monoclinic Cu2GeS3 (Cc) by r2SCAN+rVV10 -> shear modulus 37 GPa, modulus of elasticity 97 GPa
NaCa3CeV3O13 (P-1) by r2SCAN+U -> shear modulus 33 GPa, modulus of elasticity 86 GPa
ScNbC2 (R-3m) by RPA on RPBE's orbitals, for r2SCAN+rVV10's lowest face -> RPA surface energy 1.80 J/m2
CaAl4SiN6 (P21), (001) surface by r2SCAN meta-GGA -> surface energy 1.62 J/m2
GaNbO4 (C2/m) by r2SCAN meta-GGA -> E_f -2.57 eV/atom
CdGa2SiP4 (I-42m) by r2SCAN meta-GGA -> net magnetization 0.00 μB/atom
BeSiN2 (Pca2_1) by GW (G₀W₀@r2SCAN) -> calculated Eg 6.67 eV
Ba7Ga6C36 (P-62m) by r2SCAN meta-GGA -> volume 15.3 Å³/atom
DyCuO2 (R-3m) by HSE06 hybrid DFT -> volume 15.4 Å³/atom
Cu2BeSiTe4 (Pc) by r2SCAN+rVV10 -> net magnetization 0.00 μB/atom
Ra2Bi2O7 (Imma) by r2SCAN+rVV10 -> calculated Eg 0.41 eV
KIr2HgPb5 (I4/mcm) by r2SCAN meta-GGA -> net magnetization 0.00 μB/atom
LiSr4(PO4)3 (I-42d) by r2SCAN meta-GGA -> E_f -3.04 eV/atom
Th4HfGe3 (I4/mcm) by DFT (PBEsol) -> mean formation energy of a set of vacancies 1.52 eV
Ca4Ta2O9 (P21/c), (100) surface by r2SCAN meta-GGA -> surface energy 1.18 J/m2
KAg2Au3 (Cmmm), (1 1 1) surface, sites: 2 by RPA, on RPBE's structures (remark: relaxed again to an a axis 7% longer than its try's) -> adsorption energy of CO in the random phase approximation -0.14 eV
Fe9Te8 (P4mm) by r2SCAN meta-GGA (remark: the magnetic order is undecided) -> net magnetization 0.00 μB/atom
Ag12Ge6OS12 (P1), H_i defect by the study of a defect (r2SCAN, against HSE06's band edges) -> formation energy of the defect with the Fermi level at mid-gap, under growth conditions that favour it 1.34 eV
Sr2CaF6 (I4/mmm) by r2SCAN+rVV10 -> K0 82 GPa
Ti6Fe5In2 (Cmmm) by r2SCAN meta-GGA -> crystallographic density Dx 6.65 g/cm³, energy above the lowest-energy combination of other phases 50 meV/atom, cohesive energy per atom 4.51 eV/atom, electronic density of states at the Fermi level N(EF) 0.64 per eV per atom
ZrCo2Ge2 (I4/mmm) by r2SCAN meta-GGA -> K0 153 GPa
YAuO2 (R-3m) by r2SCAN meta-GGA -> shear modulus 28 GPa, modulus of elasticity 79 GPa
LiZn2Ta2F15 (P3c1) by r2SCAN meta-GGA -> shear modulus 14 GPa, modulus of elasticity 35 GPa
AcIr2Si2 (P2_1/c) by r2SCAN meta-GGA -> net magnetization 0.00 μB/atom